Calculated properties

compound & symmetry & method & remark & formation energy referenced to the P4/mmm phases of LiLaIn₆ and LiLaGa₆ [meV/atom] \\
\hline
LiLaIn3Ga3 & P-4m2 & DFT-PBE & doubtful: it includes the strain energy of another functional's geometry & 15.5 \\